Computed values

Sc4In3N7 (space group R-3m) by PBE+D2 (remark: doubtful: it includes the strain energy of another functional's geometry) → formation enthalpy -1.06 eV per atom
Co5Ni (space group P2/m) by SevenNet-l3i5 (machine-learned potential) → G_H 73.72 GPa, Hill Young's modulus E_H 187.4 GPa, Poisson's ratio from the Hill-averaged bulk and shear moduli 0.271, polycrystalline longitudinal elastic wave velocity v_l 5.104 km/s, polycrystalline transverse sound velocity 2.861 km/s, θ_D from elastic constants 428.1 K
ScTaGe4 (space group F222) by PBE → a-axis length 5.180 Å, lattice parameter b 8.841 Å, unit cell dimension c 9.029 Å, volumetric mass density 8.295 g/cm^3, average nearest-neighbor distance ⟨d_NN⟩ 2.698 Å, closest atom–atom distance 2.691 Å
Ta2W2CN (space group P2/m), neutral N monovacancy, 24-atom supercell by r2SCAN → density of states within about 0.4 eV of the Fermi energy 0.464 states/eV per atom
TaMoCo6 (space group P4/mmm), Re dopant on a Mo site, 1 out of 4 by rSCAN → density of states within about 0.4 eV of the Fermi energy 0.585 states/eV per atom, electron spin polarization in an energy window around E_F -22.62 %, total spin moment per cell 9.978 μ_B, highest spin moment of any atom 0.654 μ_B
LaYAl2O6 (space group R32), neutral Y-on-La antisite defect, 40-atom supercell, referenced to the pure elements by PBE (remark: doubtful: it includes the strain energy of another functional's geometry) → E_f -0.39 eV
ordered Al0.25In0.5Ga0.25As (space group P-42m) by LDA → V/N 24.6 Å3/atom
alpha-germanium monotelluride (space group R3m) by PBE → calculated width of the largest electronic gap close to E_F 0.562 eV, calculated HOMO-LUMO energy gap ΔE_HL 0.562 eV; vs measured: optical gap 0.8 eV (crystalline, approximate absorption edge, probably Burstein-shifted above the true gap)